Simulation summary

## RhCoAs (space group Pnma), +1.2% uniaxial strain along [010]
PBEsol results
remark: doubtful: it includes the strain energy of another functional's geometry
energy relative to the unstrained cell: 2.821 meV/atom